DFT results

B for Si in plane 4 (site 1, with 4 Si as neighbours) at a contact of amorphous Ti0.50Si0.50 on Si, sample 5 was studied in a tunnelling model on HSE06+SOC, where its log10(contact resistivity in ohm-cm²) equals -9.14.
Within MP2 (PySCF), the In(CH$_3$) + H$_3$Si–Cl insertion reaction is found to have an E$_{bind}$ of the complex of 14.22 kJ mol⁻¹, an insertion TS energy relative to isolated reactants of 62.80 kJ mol⁻¹ and a reaction energy ΔE of -56.72 kJ mol⁻¹.
Within HSE06 (CP2K, on relaxed structures), F hopping along Si⁰-Si³⁺-O at a Si(111)/SiO2 interface, model A (entry 45: Si-Si 2.36 Å, Si-O-Si 141°) with charge -1 is found to have a total-energy change for the migration step of -1.41 eV and an E$_m$ of 0 eV.
the Ru (10$\bar{1}$2) GB with interstitial C (site 2, 2× supercell) was studied in PET-MAD (a learned potential), where its E$_{seg}$ per defect equals -0.791 eV and its GB excess volume equals 0.210 Å.